PBEsol+SOC run on Ta3V3SiGe2 (P-62m) finished: density of states within about 0.4 eV of the Fermi energy = 0.799 states/eV per atom, max. atomic spin moment m_s = 0.814 Bohr magnetons, largest absolute orbital contribution to an atom's magnetic moment = 0.016 Bohr magnetons
r2SCAN+rVV10 run on Ag3SnSe3 (R-3), neutral silver-on-tin antisite (Ag_Sn), 28-atom cell finished: density of states within about 0.4 eV of the Fermi energy = 0.204 states/eV per atom
r2SCAN+SOC run on Sc5InAl2 (I4/mcm), neutral In-on-Sc antisite (12-fold site), 32-atom cell finished: density of states within about 0.4 eV of the Fermi energy = 0.907 states/eV per atom
r2SCAN meta-GGA run on Mg4La2RhAg (Amm2), neutral magnesium vacancy (V_Mg) (next to 2 Ag, 5 La, 4 Mg and 1 Rh), 32-atom cell finished: density of states within about 0.4 eV of the Fermi energy = 0.617 states/eV per atom
DFT (PBEsol) run on Ba2AgZn4Al3 (P-4m2) finished: density of states within about 0.4 eV of the Fermi energy = 0.533 states/eV per atom
HSE06 hybrid DFT run on Pd11Au4In9 (Cmmm), neutral indium vacancy (V_In) (10-fold site), 48-atom cell finished: density of states within about 0.4 eV of the Fermi energy = 0.293 states/eV per atom
r2SCAN meta-GGA run on BaNi4O8 (R-3m), tin-on-nickel substitution (Sn_Ni) (site 1 of 2), 1 in 8 (remark: doubtful: the cells may differ in a second way, such as a distortion that only some of them made, so their differences needn't come from the stated change) finished: density of states within about 0.4 eV of the Fermi energy = 0.312 states/eV per atom, spin polarization near the Fermi level = 81.89 %
r2SCAN meta-GGA run on Nb2Al3 (Fdd2) finished: density of states within about 0.4 eV of the Fermi energy = 0.519 states/eV per atom
DFT (PBEsol) run on In4Al2N3P3 (Cm), neutral indium vacancy (V_In) (next to 3 N and 1 P), 36-atom cell finished: density of states within about 0.4 eV of the Fermi energy = 0.243 states/eV per atom
DFT-LDA run on Co2AuAgSn4 (P2/m), neutral cobalt-on-tin antisite (Co_Sn) (next to 2 Ag, 1 Au, 3 Co and 3 Sn), 32-atom cell finished: density of states within about 0.4 eV of the Fermi energy = 0.737 states/eV per atom, spin polarization near the Fermi level = -10.45 %, net spin magnetization integrated over the cell = 3.095 Bohr magnetons, max. atomic spin moment m_s = 1.769 Bohr magnetons
HSE06 hybrid DFT run on CaVB4 (P6/mmm), neutral boron vacancy (Vac_B), 24-atom cell finished: density of states within about 0.4 eV of the Fermi energy = 0.244 states/eV per atom
BEEF-vdW run on Ba4LaSn3O12 (Im-3m), neutral barium vacancy (V_Ba), 40-atom cell finished: density of states within about 0.4 eV of the Fermi energy = 0.737 states/eV per atom
DFT (PBEsol) run on TiVRu (I4mm), niobium-on-titanium substitution (Nb_Ti), 1 in 9 finished: density of states within about 0.4 eV of the Fermi energy = 0.537 states/eV per atom
DFT (PBEsol) run on VTaO4 (I-4m2), neutral O vacancy (next to 1 Ta and 2 V), 30-atom cell finished: density of states within about 0.4 eV of the Fermi energy = 0.429 states/eV per atom, spin polarization near the Fermi level = 75.49 %, net spin magnetization integrated over the cell = 11.29 Bohr magnetons, max. atomic spin moment m_s = 1.675 Bohr magnetons
HSE06 hybrid DFT run on BaInP (P4/nmm), neutral barium vacancy (V_Ba), 24-atom cell finished: density of states within about 0.4 eV of the Fermi energy = 0.331 states/eV per atom
HSE06 hybrid DFT run on NbWMo2Se8 (Cm), neutral selenium vacancy (V_Se) (site 2 of 8), 24-atom cell (remark: doubtful: the cells may differ in a second way, such as a distortion that only some of them made, so their differences needn't come from the stated change) finished: density of states within about 0.4 eV of the Fermi energy = 0.185 states/eV per atom
rev-vdW-DF2 run on PtPd3Bi8 (R-3) finished: density of states within about 0.4 eV of the Fermi energy = 0.440 states/eV per atom
r2SCAN+D3(BJ)-ATM+SOC run on TaS2 (R-3m), sodium-on-tantalum substitution (Na_Ta), 1 in 8 finished: density of states within about 0.4 eV of the Fermi energy = 0.365 states/eV per atom
DFT (PBEsol) run on YPd4Au3 (Pmma), silver-on-palladium substitution (Ag_Pd) (site 1 of 2), 1 in 16 finished: density of states within about 0.4 eV of the Fermi energy = 0.339 states/eV per atom
DFT (PBEsol) run on LuAlLa6O2 (Pmma) finished: density of states within about 0.4 eV of the Fermi energy = 0.882 states/eV per atom
AM05 run on Sr4Zn (I4/mmm), gallium-on-zinc substitution (Ga_Zn), 1 in 5 finished: density of states within about 0.4 eV of the Fermi energy = 0.909 states/eV per atom
SCAN+rVV10 run on CrZn6 (I4/mmm), indium-on-zinc substitution (In_Zn) (site 1 of 2), 1 in 24 finished: density of states within about 0.4 eV of the Fermi energy = 0.316 states/eV per atom, spin polarization near the Fermi level = -2.12 %, net spin magnetization integrated over the cell = 0.427 Bohr magnetons, max. atomic spin moment m_s = 2.778 Bohr magnetons
HSE06 hybrid DFT run on L12 TaCo3, hafnium-on-tantalum substitution (Hf_Ta), 1 in 8 finished: density of states within about 0.4 eV of the Fermi energy = 0.338 states/eV per atom
HSE03 run on ZnAl5S8 (F-43m), chlorine-on-sulfur substitution (Cl_S) (next to 3 Al and 1 Zn), 1 in 32 (remark: doubtful) finished: density of states within about 0.4 eV of the Fermi energy = 0.146 states/eV per atom
HSEsol run on rocksalt TaC, yttrium-on-tantalum substitution (Y_Ta), 1 in 16 finished: density of states within about 0.4 eV of the Fermi energy = 0.271 states/eV per atom
r2SCAN meta-GGA run on ordered Ge0.5Si3.5C (R3m), neutral carbon vacancy (V_C) (next to 3 Ge and 1 Si), 30-atom cell finished: density of states within about 0.4 eV of the Fermi energy = 0.141 states/eV per atom
r2SCAN-L run on YNi3Si2 (P6_3/mmc), neutral silicon vacancy (V_Si), 36-atom cell finished: density of states within about 0.4 eV of the Fermi energy = 0.617 states/eV per atom
DFT (PBEsol) run on MgHfPt2Bi2 (Fdd2), neutral Pt-on-Mg antisite, 24-atom cell finished: density of states within about 0.4 eV of the Fermi energy = 0.373 states/eV per atom
r2SCAN+rVV10 run on Cr3B2 (P4/mbm), neutral hydrogen at an interstitial site (H_i), 30-atom cell finished: density of states within about 0.4 eV of the Fermi energy = 0.715 states/eV per atom
GFN1-xTB (tight binding) run on Zr2Mo6S15Cl (P1) (remark: doubtful: it relaxed to a cell whose proportions differ from the given one's by over 8%) finished: density of states within about 0.4 eV of the Fermi energy = 0.305 states/eV per atom
DFT (PBEsol) run on ordered InTe0.5Se0.5 (R-3m), neutral selenium-on-indium antisite (Se_In), 28-atom cell finished: density of states within about 0.4 eV of the Fermi energy = 0.436 states/eV per atom
HSE06 hybrid DFT run on BaAu4Bi (F-43m), platinum-on-gold substitution (Pt_Au), 1 in 16 finished: density of states within about 0.4 eV of the Fermi energy = 0.259 states/eV per atom